HfAs2Se2(0001) surface (R-3m) by r2SCAN+rVV10 => surface energy γ 0.15 J m⁻²
V2W2FeB4 (C2/m) by r2SCAN => ρ_calc 10.74 g/cc, energy relative to competing phases 23 meV/atom, atomization energy per atom 6.68 eV atom⁻¹, density of states at the Fermi energy 0.37 per eV per atom